Calculations on a 2D form of In3Se2S with r2SCAN meta-GGA yield a theoretical bandgap energy of 2.02 eV.